Simulation summary

Mn2CN (P-4m2) | r2SCAN | largest site-resolved magnetic moment: 2.63 Bohr magnetons | volume magnetization μ0M: 0.00 T | absolute value of the spin polarization at EF: 0.00 % | magnetic energy difference ΔE = E_other − EFM (lowest-energy other order): -38 meV per magnetic atom
Mn3CaGe (P6/mmm, #191) | r2SCAN | largest site-resolved magnetic moment: 3.45 Bohr magnetons | volume magnetization μ0M: 0.00 T | absolute value of the spin polarization at EF: 0.00 % | magnetic energy difference ΔE = E_other − EFM (lowest-energy other order): -441 meV per magnetic atom
Ni2O3 (R-3c) | r²SCAN+U | largest site-resolved magnetic moment: 1.17 Bohr magnetons | volume magnetization μ0M: 0.51 T | absolute value of the spin polarization at EF: 100 % | magnetic energy difference ΔE = E_other − EFM (lowest-energy other order): 47 meV per magnetic atom
SnFeNiMgSe4 (P21/m, #11) | r²SCAN+rVV10 | largest site-resolved magnetic moment: 3.27 Bohr magnetons | volume magnetization μ0M: 0.00 T | absolute value of the spin polarization at EF: 0.00 % | magnetic energy difference ΔE = E_other − EFM (lowest-energy other order): -143 meV per magnetic atom
Co2Cu2Na4O5 (P42/mnm, #136) | r²SCAN+U | largest site-resolved magnetic moment: 2.35 Bohr magnetons | volume magnetization μ0M: 0.00 T | magnetic energy difference ΔE = E_other − EFM (lowest-energy other order): -46 meV per magnetic atom
TiHf2ScGe2 (P-4m2, #115) | r2SCAN | largest site-resolved magnetic moment: 1.06 Bohr magnetons | volume magnetization μ0M: 0.00 T | absolute value of the spin polarization at EF: 0.00 % | magnetic energy difference ΔE = E_other − EFM (lowest-energy other order): -44 meV per magnetic atom
Al2FeNiS5 (C2/m, #12) | r²SCAN+rVV10 (remark: the magnetic order is undecided) | largest site-resolved magnetic moment: 3.64 Bohr magnetons | volume magnetization μ0M: 0.24 T | absolute value of the spin polarization at EF: 48 % | magnetic energy difference ΔE = E_other − EFM (lowest-energy other order): -8.4 meV per magnetic atom
FeTl3I5 (Pma2, #28) | r²SCAN+U+rVV10 | largest site-resolved magnetic moment: 3.56 Bohr magnetons | volume magnetization μ0M: 0.00 T | magnetic energy difference ΔE = E_other − EFM (lowest-energy other order): -7 meV per magnetic atom
TiBO3 (C2/c, #15) | r²SCAN+U (remark: the magnetic order is undecided) | largest site-resolved magnetic moment: 0.75 Bohr magnetons | volume magnetization μ0M: 0.25 T | magnetic energy difference ΔE = E_other − EFM (lowest-energy other order): 0.0 meV per magnetic atom
NbTi2Na2Te5 (Pmm2, #25) | r2SCAN | largest site-resolved magnetic moment: 1.15 Bohr magnetons | magnetic energy difference ΔE = E_other − EFM (lowest-energy other order): -14 meV per magnetic atom
CoCrP (P-62m, #189) | r2SCAN | largest site-resolved magnetic moment: 2.67 Bohr magnetons | volume magnetization μ0M: 0.00 T | absolute value of the spin polarization at EF: 0.00 % | magnetic energy difference ΔE = E_other − EFM (lowest-energy other order): -36 meV per magnetic atom
IrTiInO5 (P3m1, #156) | r²SCAN+U (remark: the magnetic order is undecided) | largest site-resolved magnetic moment: 0.12 Bohr magnetons | volume magnetization μ0M: 0.04 T | absolute value of the spin polarization at EF: 64 %